Formula, Symmetry, Case, Method, Cell volume per atom [Å3/atom]
ordered Hf1.5Ti0.5Rh, "P4mm, #99", under biaxial strain of -2.25% in the (001) plane, r2SCAN, 17